Computed values

## Tl2U3O8(TeO3)2 [P-1]
r²SCAN results
m_e* (DOS): 23 mₑ
effective density of states at the conduction band edge at 300 K: 2.7e+21 cm^-3
energy separation between the two lowest conduction bands: 0.00 eV
effective mass of holes: 9.0 mₑ
hole DOS effective mass: 8.5 mₑ
effective density of states in the valence band at 300 K: 6.2e+20 cm^-3

## Na3Ag3NiF8 [R-3m, no. 166]
r2SCAN+U results
m_e* (DOS): 0.48 mₑ
effective density of states at the conduction band edge at 300 K: 8.4e+18 cm^-3
energy separation to the next conduction band of the same spin: 2.33 eV
energy offset to the CBM of the other spin channel: 0.02 eV
effective mass of holes: 11 mₑ
hole DOS effective mass: 9.1 mₑ

## RbSrPS4 [P21/m]
r2SCAN+rVV10 results
principal component of the electric field gradient at the rubidium site: -2.69 ×10²¹ V/m²
asymmetry parameter of the electric field gradient at Rb: 0.88
modulus of the rubidium nuclear quadrupole coupling e²Qq/h: 8.67 MHz
highest Rb NQR frequency: 4.86 MHz
principal component of the electric field gradient at the strontium site: -3.79 ×10²¹ V/m²
asymmetry parameter of the electric field gradient at Sr: 0.53

## BaTe5 [Cmmm]
r2SCAN+rVV10 results
mean Ba Bader volume: 29.3 Å³
mean Te Bader volume: 34.2 Å³